Computed values

Formula & System & Method & Remark & Result \\
\hline
hydroxylated α-cristobalite SiO2(101) (single silanols, 4.9 OH/nm²) & reaction O-Si(NMe2)3* + NH3 → O-Si(NH2)(NMe2)2* + HNMe2 (co-reactant's ligand exchange; following O-H* + Si(NMe2)4 → O-Si(NMe2)3* + HNMe2; the grafted Si is bonded to one O of the surface), 1.63 nm² cell & transition-state theory on HSE06-D3(BJ)//r2SCAN+rVV10 with a CCSD(T) cluster correction & r2SCAN+rVV10 missed its lab check on barriers; a higher saddle may lie on the way & decadic logarithm of the unimolecular rate constant (s⁻¹) for reaction of the adsorbed complex at 300 °C -3.5; decadic logarithm of the unimolecular rate constant (s⁻¹) for reaction of the adsorbed complex at 400 °C -1.4 \\
β-Si3N4(0001) at surface densities of 6.0 F nm⁻² and 6.0 NH nm⁻² & etch step (*N)SiF3 + HF(g) + HF(g) → *NH + HF(g) + SiF4(g) (HF breaking the last Si-N back bond, with a second HF as the proton's relay; once the site has reacted with 2 HF), 1.50 nm² cell & transition-state theory on HSE06-D3(BJ)//r2SCAN+rVV10 with a ωB97M-V cluster correction & r2SCAN+rVV10 missed its lab check on barriers & decadic logarithm of the barrier-crossing rate constant in s⁻¹ from the adsorbed state at 25 °C -11.4; decadic logarithm of the barrier-crossing rate constant in s⁻¹ from the adsorbed state at 250 °C -2.0; decadic logarithm of the barrier-crossing rate constant in s⁻¹ from the adsorbed state at 600 °C 3.0 \\